DFT results

1. LaTa3O9 (P21/m), electrons: r²SCAN + SOC Seebeck coefficient at 900 K (doping 1e+18 per cm³) -704 μV/K, Seebeck coefficient at 900 K (doping 1e+19 per cm³) -506 μV/K, Seebeck coefficient at 900 K (doping 1e+20 per cm³) -311 μV/K, Seebeck coefficient at 900 K (doping 1e+21 per cm³) -134 μV/K
2. ZrAg₃F₇ (Cm), electrons in the conduction band: HSE06 + SOC Seebeck coefficient at 900 K (doping 1e+18 per cm³) -591 μV/K, Seebeck coefficient at 900 K (doping 1e+19 per cm³) -394 μV/K, Seebeck coefficient at 900 K (doping 1e+20 per cm³) -204 μV/K, Seebeck coefficient at 900 K (doping 1e+21 per cm³) -64 μV/K
3. ZnCd₂Se₃ (Imm2), holes: HSE06 + SOC Seebeck coefficient at 900 K (doping 1e+18 per cm³) 667 μV/K, Seebeck coefficient at 900 K (doping 1e+19 per cm³) 470 μV/K, Seebeck coefficient at 900 K (doping 1e+20 per cm³) 279 μV/K, Seebeck coefficient at 900 K (doping 1e+21 per cm³) 126 μV/K
4. wurtzite-derived Zn₂PN₃, electrons in the conduction band: HSE06 + SOC Seebeck coefficient at 900 K (doping 1e+18 per cm³) -500 μV/K, Seebeck coefficient at 900 K (doping 1e+19 per cm³) -304 μV/K, Seebeck coefficient at 900 K (doping 1e+20 per cm³) -130 μV/K
5. perovskite ZrCaS₃, holes: r²SCAN + SOC Seebeck coefficient at 900 K (doping 1e+18 per cm³) 666 μV/K, Seebeck coefficient at 900 K (doping 1e+19 per cm³) 470 μV/K, Seebeck coefficient at 900 K (doping 1e+20 per cm³) 284 μV/K, Seebeck coefficient at 900 K (doping 1e+21 per cm³) 142 μV/K
6. 2H-SnS2 (P-3m1), electrons: HSE06 + SOC Seebeck coefficient at 900 K (doping 1e+18 per cm³) -704 μV/K, Seebeck coefficient at 900 K (doping 1e+19 per cm³) -506 μV/K, Seebeck coefficient at 900 K (doping 1e+20 per cm³) -310 μV/K, Seebeck coefficient at 900 K (doping 1e+21 per cm³) -128 μV/K
7. CuGaS2 (Pmn21), holes: HSE06 + SOC Seebeck coefficient at 900 K (doping 1e+18 per cm³) 291 μV/K, Seebeck coefficient at 900 K (doping 1e+19 per cm³) 424 μV/K, Seebeck coefficient at 900 K (doping 1e+20 per cm³) 233 μV/K, Seebeck coefficient at 900 K (doping 1e+21 per cm³) 61 μV/K
8. ZnSrO₂ (Pnma), holes: HSE06 + SOC Seebeck coefficient at 900 K (doping 1e+18 per cm³) 802 μV/K, Seebeck coefficient at 900 K (doping 1e+19 per cm³) 603 μV/K, Seebeck coefficient at 900 K (doping 1e+20 per cm³) 405 μV/K, Seebeck coefficient at 900 K (doping 1e+21 per cm³) 211 μV/K
9. half-Heusler NiZrGe, electrons in the conduction band: HSE06 + SOC Seebeck coefficient at 900 K (doping 1e+18 per cm³) -279 μV/K, Seebeck coefficient at 900 K (doping 1e+19 per cm³) -466 μV/K, Seebeck coefficient at 900 K (doping 1e+20 per cm³) -293 μV/K, Seebeck coefficient at 900 K (doping 1e+21 per cm³) -118 μV/K
10. CdGeAsP (I2₁2₁2₁), holes: HSE06 + SOC Seebeck coefficient at 900 K (doping 1e+18 per cm³) 630 μV/K, Seebeck coefficient at 900 K (doping 1e+19 per cm³) 435 μV/K, Seebeck coefficient at 900 K (doping 1e+20 per cm³) 254 μV/K, Seebeck coefficient at 900 K (doping 1e+21 per cm³) 116 μV/K
11. CdAg₄Si₂S₇ (Cc), electrons in the conduction band: HSE06 + SOC Seebeck coefficient at 900 K (doping 1e+18 per cm³) -458 μV/K, Seebeck coefficient at 900 K (doping 1e+19 per cm³) -264 μV/K, Seebeck coefficient at 900 K (doping 1e+20 per cm³) -102 μV/K
12. NbBiO₄ (Cmc2₁), holes: r²SCAN + SOC Seebeck coefficient at 900 K (doping 1e+18 per cm³) 827 μV/K, Seebeck coefficient at 900 K (doping 1e+19 per cm³) 628 μV/K, Seebeck coefficient at 900 K (doping 1e+20 per cm³) 430 μV/K, Seebeck coefficient at 900 K (doping 1e+21 per cm³) 236 μV/K